tetragonal Cl5 Ni1 Rb2 [I4mm, No. 107]; MACE-MPA-0 (machine-learned potential); bulk modulus: 13 GPa
rhombohedral ordered Rb1.5KLi0.5As [R-3m, No. 166], in the unit cell of Rb3K2LiSb2; PBEsol; bulk modulus: 7 GPa
spinel lithium molybdate; SevenNet-l3i5 (machine-learned potential); bulk modulus: 72 GPa
cubic Pt1 Ta1 [Pm-3m, No. 221]; EAM (force field) (remark: doubtful: the cell is unstable against strain in DFT); bulk modulus: 195 GPa
monoclinic ordered Cs0.5K0.5GeH3 [Pm, No. 6], in the unit cell of RbKGe2H6; r²SCAN; bulk modulus: 17 GPa
cubic Ca1 Mg1 [Pm-3m, No. 221]; BLYP; bulk modulus: 22 GPa
Sc2FeCo [P4/mmm]; MACE-MPA-0 (machine-learned potential); bulk modulus: 119 GPa
FeGaZn [Pmmm]; MACE-MPA-0 (machine-learned potential); bulk modulus: 107 GPa
orthorhombic Al1 Ga1 Se3 [Cmc2_1, No. 36]; PET-OMat-S+D3(BJ) (machine-learned potential); bulk modulus: 38 GPa
tetragonal Mo1 Pd1 Ti2 [P4/mmm, No. 123]; optB88-vdW; bulk modulus: 168 GPa
TaNbW2 [Fm-3m]; vdW-DF2; bulk modulus: 215 GPa
PuSe [Pm-3m]; SevenNet-l3i5 (machine-learned potential); bulk modulus: 59 GPa [experiment: PuSe (Fm-3m): bulk modulus 98 GPa]
monoclinic Se2 Sr1 [C2/c, No. 15]; PET-OMAD-S (machine-learned potential); bulk modulus: 36 GPa
orthorhombic copper manganese tin sulfide [Fmm2, No. 42]; PBEsol; bulk modulus: 76 GPa
Fe2P-type Pt2Ge [P-62m, No. 189]; r²SCAN; bulk modulus: 191 GPa
tetragonal tin [P4_32_12, No. 96]; PBEsol; bulk modulus: 38 GPa [experiment: Sn (I41/amd): bulk modulus 58.2 GPa (cast)]
trigonal C1 Mn6 [P-31m, No. 162]; PBEsol; bulk modulus: 310 GPa
Mo3GaC2 [P63/mmc]; PBEsol; bulk modulus: 238 GPa
SnGeSi10 [P3m1]; PBEsol; bulk modulus: 84 GPa
Fe6Co2PtNi [P4mm]; EAM (force field) (remark: doubtful: it relaxed to a cell whose proportions differ from the given one's by over 8%); bulk modulus: 186 GPa
CsSnI2Br perovskite [P4/mmm, No. 123]; PBEsol; bulk modulus: 19 GPa
cubic Ba2 Ga1 O6 Ta1 [Fm-3m, No. 225]; PET-MAD-S 1.6 (machine-learned potential); bulk modulus: 165 GPa
hexagonal Li1 O4 Rb1 W1 [P6_3, No. 173], in the unit cell of RbLiCrO4; r²SCAN; bulk modulus: 49 GPa
Ca6SO2I6 [P-31m]; vdW-DF-cx; bulk modulus: 30 GPa